Computed values

VRuCu₂ (P4/mmm) was studied in PBEsol, where its mean density of states in a window of roughly ±0.2 eV centred on E_F equals 0.767 states/eV per atom, its average Fermi velocity equals 2.944 10⁵ m/s, its VRH shear modulus G equals 75.72 GPa, its polycrystalline Young's modulus (Hill) equals 203.8 GPa, its single-crystal elastic constant C11 equals 286.1 GPa and its single-crystal elastic constant C12 equals 237.5 GPa.

Within PBEsol, Ag₅Ga₂ (P1̄) is found to have a mean density of states in a window of roughly ±0.2 eV centred on E_F of 0.269 states/eV per atom.

Within HSE06, AuSnBi (I4mm) is found to have a mean density of states in a window of roughly ±0.2 eV centred on E_F of 0.364 states/eV per atom and an average Fermi velocity of 9.277 10⁵ m/s.

HfCo₂Sn (Fm3̄m) (at the lattice parameters of TiCo₂Sn) was studied in rSCAN, where its mean density of states in a window of roughly ±0.2 eV centred on E_F equals 0.174 states/eV per atom, its average Fermi velocity equals 5.509 10⁵ m/s, its spin polarization ratio near the Fermi energy equals 99.97 % and its largest atomic spin magnetic moment equals 1.133 μ_B.

D019 WCo3 (P63/mmc) was studied in MS-PBEl, where its mean density of states in a window of roughly ±0.2 eV centred on E_F equals 0.636 states/eV per atom, its spin polarization ratio near the Fermi energy equals 11.46 % and its largest atomic spin magnetic moment equals 0.504 μ_B.

Cu₆Si (R3̄m) was studied in r2SCAN+SOC, where its mean density of states in a window of roughly ±0.2 eV centred on E_F equals 0.274 states/eV per atom.

Within PBEsol, AcAgSeO₆ (P312) (at the lattice parameters of AcAgTeO₆) is found to have a mean density of states in a window of roughly ±0.2 eV centred on E_F of 0.909 states/eV per atom.

Within WC, Al5N3PAs (Imm2) is found to have a mean density of states in a window of roughly ±0.2 eV centred on E_F of 0.046 states/eV per atom.

Within r2SCAN, Fe₂CoPd (P6̄m2) is found to have a mean density of states in a window of roughly ±0.2 eV centred on E_F of 0.931 states/eV per atom, an average Fermi velocity of 2.868 10⁵ m/s, a spin polarization ratio near the Fermi energy of -71.36 % and a largest atomic spin magnetic moment of 2.996 μ_B.

La₃Tl (Pm3̄m) was studied in HISS, where its mean density of states in a window of roughly ±0.2 eV centred on E_F equals 1.102 states/eV per atom and its average Fermi velocity equals 3.488 10⁵ m/s.

Y₄AlS₃ (I4/mmm) was studied in vdW-DF3-opt1, where its mean density of states in a window of roughly ±0.2 eV centred on E_F equals 0.299 states/eV per atom.

Within r2SCAN, Mn₂CoNi₃ (Cmmm) is found to have a mean density of states in a window of roughly ±0.2 eV centred on E_F of 0.487 states/eV per atom, a spin polarization ratio near the Fermi energy of -44.96 % and a largest atomic spin magnetic moment of 3.586 μ_B.

CeMnFeGe₂ (I4̄m2) was studied in LDA (remark: doubtful: the average over energy may be far from the value at the Fermi level itself, and can even change the other way), where its mean density of states in a window of roughly ±0.2 eV centred on E_F equals 1.714 states/eV per atom and its spin polarization ratio near the Fermi energy equals -40.83 %.

Within LDA, Mg₂PdAl (P4/mmm) (-2.4% uniaxial deformation along [100]) is found to have a mean density of states in a window of roughly ±0.2 eV centred on E_F of 0.345 states/eV per atom, an average Fermi velocity of 9.100 10⁵ m/s, a ΔE vs. the undeformed cell of 1.194 meV atom⁻¹ and a longitudinal stress in uniaxial tension (+) or compression (−) of -0.807 GPa.

Nb6FeAl2 (P-62m) was studied in HSE06, where its mean density of states in a window of roughly ±0.2 eV centred on E_F equals 0.464 states/eV per atom.

AlB₂ (aluminium diboride) (P6/mmm) (+2.4% [112̄0]/[11̄00] shear strain) was studied in TPSS, where its mean density of states in a window of roughly ±0.2 eV centred on E_F equals 0.123 states/eV per atom.

Within r2SCAN+SOC, A15 V₃Pd is found to have a mean density of states in a window of roughly ±0.2 eV centred on E_F of 1.496 states/eV per atom.

VCrB₂ (Amm2) (+2.25% biaxial strain parallel to (001)) was studied in rev-vdW-DF2, where its mean density of states in a window of roughly ±0.2 eV centred on E_F equals 0.595 states/eV per atom and its average Fermi velocity equals 3.341 10⁵ m/s.

TiTaPt2AlCu3 (Pmm2) was studied in BLYP, where its mean density of states in a window of roughly ±0.2 eV centred on E_F equals 0.628 states/eV per atom.

Li₆LaSc (P4/mmm) (at the lattice parameters of Mg₆LaSc) was studied in WC, where its mean density of states in a window of roughly ±0.2 eV centred on E_F equals 1.372 states/eV per atom.

Ta2HfS2Se4 (P3m1) (at 4 GPa) was studied in rev-vdW-DF2, where its mean density of states in a window of roughly ±0.2 eV centred on E_F equals 0.609 states/eV per atom.

Ti (titanium) (P6/mmm) (+2.4% [112̄0]/[11̄00] shear strain) was studied in r2SCAN, where its mean density of states in a window of roughly ±0.2 eV centred on E_F equals 0.847 states/eV per atom, its average Fermi velocity equals 2.174 10⁵ m/s, its ΔE vs. the undeformed cell equals 2.001 meV atom⁻¹ and its shear component of the stress tensor equals 1.545 GPa.

Ag₂CuSiSe₄ (I4̄2m) was studied in TPSS, where its mean density of states in a window of roughly ±0.2 eV centred on E_F equals 0.655 states/eV per atom.

Y₄Ru₄Ga (C2/m) (at the lattice parameters of Y₄Co₄Ga) was studied in r2SCAN, where its mean density of states in a window of roughly ±0.2 eV centred on E_F equals 0.942 states/eV per atom, its VRH shear modulus G equals 34.14 GPa, its polycrystalline Young's modulus (Hill) equals 92.96 GPa, its polycrystalline Poisson's ratio ν (Hill average) equals 0.362, its v_L (polycrystal) equals 4.413 km s⁻¹ and its transverse acoustic velocity v_T in polycrystalline form equals 2.055 km s⁻¹.

AgCu₂Bi₄ (R3̄m) was studied in rMS-RPBEl, where its mean density of states in a window of roughly ±0.2 eV centred on E_F equals 0.443 states/eV per atom.

Within PBEsol, Cu₆AlSn (P6̄m2) (at the lattice parameters of Cu₆InSn) is found to have a mean density of states in a window of roughly ±0.2 eV centred on E_F of 0.324 states/eV per atom.

Within TM, CdZr₃Se (Cmcm) is found to have a mean density of states in a window of roughly ±0.2 eV centred on E_F of 0.822 states/eV per atom.

Within PBEsol, Pt (platinum) (R3̄m) is found to have a mean density of states in a window of roughly ±0.2 eV centred on E_F of 1.822 states/eV per atom and an average Fermi velocity of 3.548 10⁵ m/s.

Y2Mn2Ga2B (C2/m) (+0.5% biaxial strain in the (100) plane) was studied in HSE06, where its mean density of states in a window of roughly ±0.2 eV centred on E_F equals 0.365 states/eV per atom, its ΔE vs. the undeformed cell equals 0.546 meV atom⁻¹ and its mean biaxial stress (tension positive) equals 0.998 GPa.

Within LDA, RuNiCuAl₂ (P3m1) (at a pressure of 3 GPa) (remark: doubtful: the average over energy may be far from the value at the Fermi level itself, and can even change the other way) is found to have a mean density of states in a window of roughly ±0.2 eV centred on E_F of 0.412 states/eV per atom.

HfTi₃Si₄ (Pmmm) (-3% uniaxial deformation along [100]) was studied in r2SCAN, where its mean density of states in a window of roughly ±0.2 eV centred on E_F equals 0.555 states/eV per atom, its ΔE vs. the undeformed cell equals 6.700 meV atom⁻¹ and its longitudinal stress in uniaxial tension (+) or compression (−) equals -4.713 GPa.

Within TM, MgTiZn (P4/nmm) is found to have a mean density of states in a window of roughly ±0.2 eV centred on E_F of 0.644 states/eV per atom.